RPBE run on ruthenium monosilicide (Pm-3m), Ti at the Ru position (TiRu) (remark: it's magnetic in only some functionals) finished: local magnetic moment of the Ti defect atom along the cell's = 0.00 μB